Task: estimate the r2SCAN+D3(BJ) result for γ-gallium selenide in R3m (sheared by +4.5% between the [11$\bar{2}$0] and [1$\bar{1}$00] axes) (remark: without LO-TO splitting).
Answer: ω$_{max}$(Γ) 310 cm⁻¹
Experimentally, unstrained GaSe (γ, R3m) has a highest zone-centre phonon of 307.4 cm⁻¹ (single crystal, 298 K, A1 mode, Raman scattering).